{"compound": "monoclinic Ca₂MnInO₅", "space_group": "P2₁", "method": "r2SCAN+U", "ρ [g/cm3]": 4.85}
{"compound": "monoclinic Ti₂(PO₄)₂(SeO₄)", "space_group": "Cc", "method": "DFT-r2SCAN", "ρ [g/cm3]": 3.03}
{"compound": "orthorhombic Ti₆VBi", "space_group": "Amm2", "method": "DFT-r2SCAN", "remark": "elastically unstable", "ρ [g/cm3]": 6.31}
{"compound": "tetragonal SrMgAuSn₂", "space_group": "I4̄m2", "method": "DFT-r2SCAN", "ρ [g/cm3]": 6.97}
{"compound": "tetragonal PrCu₂Sn₂", "space_group": "P4/nmm", "method": "DFT-r2SCAN", "ρ [g/cm3]": 7.96}
{"compound": "tetragonal Sr₂Pd₃AgSn₄", "space_group": "P4̄m2", "method": "DFT-r2SCAN", "ρ [g/cm3]": 7.55}
{"compound": "monoclinic TeSe₄", "space_group": "Cc", "method": "r2SCAN+rVV10", "remark": "elastically unstable", "ρ [g/cm3]": 4.58}
{"compound": "monoclinic KS₂O₃", "space_group": "Cc", "method": "DFT-r2SCAN", "ρ [g/cm3]": 2.28, "expt.": "density 2.296 g/cm³"}
{"compound": "BaSi2O2N2", "space_group": "Cmc21", "method": "DFT-r2SCAN", "remark": "elastically unstable", "ρ [g/cm3]": 4.53}
{"compound": "tetragonal Ti₅Ir₄Zn", "space_group": "P4/mmm", "method": "DFT-r2SCAN", "remark": "elastically unstable", "ρ [g/cm3]": 11.9}
{"compound": "monoclinic Zn₂CrTa₂O₈", "space_group": "C2/c", "method": "r2SCAN+U", "ρ [g/cm3]": 7.53}
{"compound": "L12 Fe₃Al", "method": "DFT-r2SCAN", "ρ [g/cm3]": 6.68, "expt.": "Fe3Al (DO3, Fm-3m): density 6720 kg/m³, or 6.72 g/cm³ (nominal Fe3Al, alloy listed with about 2.5 wt% Cr and 1 wt% Nb)"}